crystal; symmetry; system; functional; remark; result
SiH2F(ads) → SiH2(ads) + F(ads) on Si-terminated CoSi2(111); -; -; rev-vdW-DF2; -; "stretched F-Si bond length in the TS geometry (bond breaking) 2.17 angstrom; absolute value of the transition-state imaginary frequency, frozen slab 146 1/cm; q_ads(TS), net Bader charge -0.43 e; zero-point energy contribution to the forward activation barrier -0.03 eV"
gas-phase reaction TeEt2 → TeHEt + C2H4; -; -; ωB97M-V//PBE0-D3(BJ); not checked against measurements; "reaction enthalpy change, ΔH_rxn (298 K) 97.4 kJ/mol; ΔGr at 298 K and 1 bar 48 kJ/mol; ΔGr at 500 K and 1 bar 14 kJ/mol; ΔGr at 700 K and 1 bar -21 kJ/mol"
amorphous In-Ga-Zn oxide (In:Ga:Zn = 5:1:6); -; "In atom (neighbours O at 2.09, 2.09, 2.10, 2.14 and 2.34 Å; nearest metal Zn at 2.90 Å; 2.5 Å from the defect) at an O vacancy (charge +1; the missing O was bonded to 2 In and 2 Zn; nearest metals In at 2.0 Å, Zn at 2.0 Å, In at 2.5 Å, Zn at 2.7 Å and Zn at 3.1 Å)"; LAK on r2SCAN geometries; "a learned potential made the glass; it may ionize in a larger cell; this form is never the stable one in HSE06"; "s-channel spin population in the atom's projector augmented-wave sphere 0.014 electrons; p-orbital spin population in the atom's PAW sphere 0.006 electrons; d-orbital spin population in the atom's PAW sphere 0.005 electrons"
TaF5* + SiCl3* -> TaF4* + SiCl3F* on Si-terminated TaSi2 (10-12); -; -; r2SCAN+rVV10//rev-vdW-DF2; this method puts whole depositions too far uphill; ΔEr (each adsorbed species calculated separately) -0.02 eV
bare W(110); -; "reaction Mo(NtBu)2(NMe2)2 → Mo(NtBu)(NMe2)2* + NtBu* (Mo(NtBu)2(NMe2)2 = bis(tert-butylimido)bis(dimethylamido)molybdenum) at a full inhibitor layer of acetic acid (bound by AcOH → C2H3O2* + ½ H2; 7.4 per nm²), 1.48 nm² cell, gas at 10 Pa"; transition-state theory on r2SCAN+rVV10; "not checked against measurements; a surface atom is drawn up, over an unknown barrier; from a constrained structure, not a true saddle; the final products' energy is unknown; with estimated vibrations"; "log10 of the net rate per site in s⁻¹ at 150 °C, ignoring competing reactions -101.0; log10 of the net rate per site in s⁻¹ at 250 °C, ignoring competing reactions -83.0; log10 of the net rate per site in s⁻¹ at 350 °C, ignoring competing reactions -70.7"
the gas-phase dissociation OsO3F → OsO3 + F; -; -; B2GP-PLYP-D3(BJ)//ωB97X-D3(BJ); not checked against measurements; BDE(0 K) 2.47 eV
reaction Ir(EtCp)(CO)* → Ir(EtCp)* + CO* on Ir(111); -; -; harmonic transition-state theory on RPBE//rev-vdW-DF2; -; "decadic logarithm of the forward rate coefficient in s⁻¹ at 200 °C 12.2; decadic logarithm of the forward rate coefficient in s⁻¹ at 300 °C 12.3; decadic logarithm of the forward rate coefficient in s⁻¹ at 400 °C 12.3; log10 kb (s⁻¹ per site, unit coverages) at 300 °C 7.3"
F⁻-induced Si–N bond scission in Si(OH)3-NHSiH3 (a cluster representing silicon nitride) in water; -; with 3 extra explicit water molecules and 1 M etchant, via an associative route; ωB97M-V/C-PCM//B3LYP-D4; "this method missed its lab check; in ωB97M-V/SMD it lies below a neighboring minimum, so is no barrier from that side"; Gibbs energy ΔG of transition state 3 (hydrogen transfer step) with respect to infinitely separated reactants at 25 °C 61.1 kJ/mol
amorphous InGaZnO4; -; "In atom (with a share of the trapped electrons; neighbours O at 2.18, 2.22, 2.25, 2.25 and 2.34 Å; nearest metal In at 3.04 Å; 5.46 Å from the defect) at interstitial H (charge -1; as a hydroxyl; nearest metals Zn at 2.6 Å, Zn at 2.7 Å, In at 2.7 Å, In at 2.9 Å and Zn at 3.4 Å)"; r2SCAN; "such values missed their lab check, which had only other elements; a learned potential made the glass; it may ionize in a larger cell; metals trap two of the electrons, and in HSE06 such forms are almost never as stable as charge +1"; "¹¹⁵In quadrupolar coupling constant C_Q 157 MHz; EFG tensor asymmetry 0.23"
gas-phase electron-impact dissociative ionization SO2H2 + e⁻ → H⁺ + HSO2 + 2e⁻; -; -; ωB97M-V//ωB97X-D3(BJ); not checked against measurements; Eth (thermochemical, 0 K) 16.38 eV
bare (111) surface of cubic bixbyite In2O3; -; "surface In atom (bonded to 5 O, and to O of the adsorbate; 1.3 Å below the adsorbate-free surface's top heavy atom; one of 2 alike) beside the adsorbed product of the step MoO2Cl2 → MoO2Cl* + Cl*, adsorbed at an areal density of 0.56/nm²"; r2SCAN ΔSCF on r2SCAN+rVV10 geometries; "its lab check passed, but had no case like this; the product may have lower forms"; "In 3d5/2 chemical shift referenced to the substrate's own In 3d5/2 line 0.08 eV; initial-state term of ΔEB(In 3d5/2) relative to the substrate line -0.01 eV; In 3d5/2 XPS shift due to final-state effects, measured from the substrate's own peak 0.09 eV"
aqueous transformation of the reactants H2O and Sc(OH)2(OScF(OH)(H2O))(H2O) into the products ScF(OH)2(H2O) and Sc(OH)3(H2O); -; solutes in molecular (undissociated) form, 1 M in pure water, implicit solvation only; ωB97M-V/SMD//B3LYP-D4; checked against only a few measurements; "change in Gibbs energy on reaction at 25 °C 36.4 kJ/mol; reaction electronic energy 64.9 kJ/mol"
amorphous In-Ga-Zn oxide (In:Ga:Zn = 1:1:2); -; "O atom (bonded to 2 Ga and 1 Zn; 2.17 Å from the defect) at an O vacancy (charge +2; the missing O was bonded to 2 Ga and 1 Zn; nearest metals Zn at 1.9 Å, Ga at 2.2 Å, Zn at 2.5 Å, Zn at 2.6 Å and Ga at 2.9 Å)"; r2SCAN; "not checked against measurements; a learned potential made the glass; includes a lasting rearrangement of the glass; without the cell's charged background, about 0.2 eV higher per unit of positive charge; with the core hole its sign may differ"; "initial-state O 1s core-level shift (CLS) from the mean O binding energy in the defect-free film -0.10 eV; initial-state ΔBE(O 1s) vs. the same atom without the defect 0.62 eV"
La-doped wurtzite GaN with La on 8.33% of cation sites; -; (0001) film, -2% biaxial strain, one Ga44La4N48 SQS; r2SCAN+rVV10; -; "average Born effective charge of Ga perpendicular to the c axis 2.64 e; mean BEC of Ga along c 2.80 e; average Born effective charge of La perpendicular to the c axis 3.92 e; mean BEC of La along c 4.09 e; average Born effective charge of N perpendicular to the c axis -2.75 e; mean BEC of N along c -2.91 e"
4H-SiC(0001), with one H on each top Si atom, after adsorbing 1.0 O per nm²; -; reaction O(g) → O(surface), 0.98 nm² cell; HSE06//r2SCAN+rVV10; "r2SCAN+rVV10 missed its lab check on metals; on the hexagonally stacked one of this polytype's two terraces"; mean ΔE_rxn from zero up to this coverage -6.04 eV
tetragonal (P42/nmc) HfO2 with Mn on 9.38% of the cation sites and compensating vacancies on 4.69% of the O sites; -; stress-free, one quasi-random Hf29Mn3O61 cell; HSE06; "the same calculation in r2SCAN+rVV10 missed its lab check; the tetragonal cell is distorted, and is tetragonal only on average"; "mean static k value at fixed strain 24.0; ε_min^S (static, smallest principal value) 22.8; intermediate principal static dielectric constant at constant strain 24.3; highest principal static relative permittivity at constant strain 25.0"
N vacancy in the near-interface region of a SiO2/Si3N4 heterostructure; -; at a depth of 6.2 Å in amorphous Si3N4 from interface 2, 3-fold coordinated by Si; HSE06; "one site in one model; a metastable level; this method missed its lab check; includes rebonding"; "energy of the vertical -2 → -3 charge transition level measured from the valence band edge of amorphous Si3N4 4.26 eV; lattice relaxation energy following the vertical -2 → -3 transition 1.03 eV; energy of the vertical -3 → -2 charge transition level measured from the valence band edge of amorphous Si3N4 2.23 eV; lattice relaxation energy following the vertical -3 → -2 transition 1.00 eV; ΔQ (-2/-3) 2.8 amu^½ Å"
SiFI* → SiF* + I* on the Si-terminated tetragonal MoSi2(112) surface; -; -; optB88-vdW//rev-vdW-DF2; "not checked against measurements; the surface itself rearranges"; ΔEr (each adsorbed species calculated separately) -0.15 eV
polar Pca2₁ phase of ZrO2 with 3.12 cat.% Cd and compensating vacancies on 1.56% of O sites; -; 0 GPa, one Zr31CdO63 quasirandom supercell, lowest of the unconstrained ferroelectric switching paths found, 32 formula units; r2SCAN+rVV10; -; "volume per cation site (TS) 33.98 Å³; computed band-gap energy (at the transition state) 4.04 eV"
gas-phase dissociative electron attachment e⁻ + TiCpF → TiF + Cp⁻; -; -; r2SCAN-D4//ωB97X-D3(BJ); not checked against measurements; Eth (thermochemical, 0 K) 2.60 eV
ferroelectric orthorhombic HfO2; -; Be interstitial, lowest-energy state along the hop path; r2SCAN; not checked against measurements; "lowest principal value of the elastic dipole tensor for q = +2, EF = E_VBM (positive = expansive) -3.9 eV; intermediate principal component of the defect elastic dipole in charge state +2, Fermi energy at the valence-band maximum, positive for a defect that expands the host 6.3 eV; maximum principal elastic dipole, charge +2, EF − E_VBM = 0 (positive for expansion) 14.6 eV"
methylated amorphous SiO2 with 2.8 Si-CH3/nm² and 1.4 OH/nm² (model of SiOCH); -; butylphosphonic acid adsorbed, 1.45 nm² supercell, gas pressure 10 Pa; transition-state theory on ωB97M-V//r2SCAN+rVV10; "not checked against measurements; one patch of a glass that a learned potential made; the slab may have a lower form"; log₁₀ of the equilibrium fractional surface coverage of the undissociated molecule at 250 °C, reactions excluded -3.6
a-InGaO (In:Ga = 1:2); -; "In atom (bonded to 6 O; 2.70 Å from the defect) at an O vacancy holding two H (charge +2; as one H on metal and a hydroxyl; the missing O was bonded to 1 In and 2 Ga; nearest metals Ga at 1.8 Å, In at 2.1 Å, Ga at 2.2 Å, In at 3.3 Å and Ga at 3.6 Å)"; r2SCAN; "such values missed their lab check, which had only other elements; a learned potential made the glass; the structure isn't a minimum in HSE06"; "¹¹⁵In quadrupolar coupling constant C_Q -157 MHz; EFG tensor asymmetry 0.72"
IrSi; Pnma, No. 62; Si interstitial; r2SCAN; "not checked against measurements; the perfect crystal would probably distort at 0 K; the crystal distorts easily, so it may depend on the cell; may not be converged with the cell's size"; E_f,eff (300 °C, stoichiometric composition) 3.01 eV
aqueous oxidation of the Si-H bond of Si-H at a corner of a ten-atom cage cut from silicon and capped with H, as on a (111) face (a cluster model of silicon) by peracetic acid; -; concerted oxidation with 3 additional explicit waters, etchant concentration 1 mol L⁻¹; r2SCAN-D4/SMD//B3LYP-D4; "this method missed its lab check; the change with temperature is unreliable; B3LYP-D4 and ωB97M-V disagree, so the saddle may be misplaced"; log10 of the pseudo-first-order Eyring rate constant per bond in s⁻¹ at 80 °C and 1 mol/L etchant 1.1
Pt2CuIn; P4/mmm, No. 123; structure optimized with r2SCAN; HSE06 + Boltzmann transport with a constant mean free path; the same calculation in r2SCAN missed its lab check; "low-field ordinary Hall constant at 295 K for a field applied along the a direction (positive if hole-like) 1.08 ×10⁻¹⁰ m³/C; low-field ordinary Hall coefficient RH at 295 K for B ∥ c 7.11 ×10⁻¹⁰ m³/C; ordinary RH at 295 K (low-field limit, directional average, negative if electron-like) 3.09 ×10⁻¹⁰ m³/C"
InMe3 adsorbed on Si(100)-(2×1), with one H on each dimer atom; -; coverage 0.85 per nm², intact; r2SCAN+rVV10; at best metastable, as a reacted form is lower in r2SCAN+rVV10; shortest bond length between an In atom of the adsorbate and an H atom of the surface 2.24 angstrom
clean C54-TiSi2(001); -; "surface Ti atom (bonded to 8 Si, and to F of the adsorbate; 0.1 Å above the adsorbate-free surface's top heavy atom; one of 4 alike) beside reacted MoF6 (split into F4Mo (on Si and Ti) and 2 × F (on Ti)), adsorbed at an areal density of 0.64/nm²"; PBEsol ΔSCF on r2SCAN+rVV10 geometries; "its lab check passed, but had no case like this; the thin slab distorts; the surface is metastable, as it has a lower form; its calibration, in a metal, may not carry over; other products may be lower"; EB(Ti 2p3/2) (EF = 0, calibrated to one experimental line) 454.23 eV
monoclinic (P21/c) Hf0.5Zr0.5O2 with Sn on 37.5% of the cation sites; -; stress-free, one quasi-random Sn12Hf10Zr10O64 cell; LDA; "not checked against measurements; the monoclinic phase is strongly distorted"; computed band-gap energy (counting any defect levels) 3.10 eV
gas-phase dissociative electron attachment e⁻ + TaCl4(NHtBu) → TaCl4⁻ + NHtBu; -; -; B2GP-PLYP-D3(BJ)//ωB97X-D3(BJ); "not checked against measurements; a ground state's spin is unsure"; Eth (thermochemical, 0 K) 1.92 eV
alpha-Al2O3; R-3c, No. 167; defect pair of a substitutional Ge impurity at the Al site and an O vacancy, ground-state structure at each charge state q; r2SCAN; not checked against measurements; relaxation volume of the defect with charge 0 5.4 Å³
Σ99(557) symmetric tilt grain boundary with rotation axis [1-10] in fcc copper; -; -; RPBE; "the same calculation in r2SCAN missed its lab check; a lower structure may exist; may depend on the cell's size"; EGB 0.524 J m-2